Simulation summary

[DFT-r2SCAN] a-InGaZnO4 (cooling rate 3 K/ps), O atom (bonded to 3 In; 3.09 Å from the defect) at an O vacancy holding one H (charge +1; as H on metal; the missing O was bonded to 1 In and 2 Ga; nearest metals Ga at 1.5 Å, Ga at 2.0 Å, In at 2.5 Å, In at 3.2 Å and Ga at 3.6 Å) (remark: not checked against measurements; a learned potential made the glass; includes a lasting rearrangement of the glass; without the cell's charged background, about 0.2 eV higher per unit of positive charge; with the core hole its sign may differ): initial-state oxygen 1s core-electron binding energy minus its mean value in the film without defects = -0.55 eV, O 1s binding energy shift without final-state effects, relative to the same atom in the absence of the defect = 0.15 eV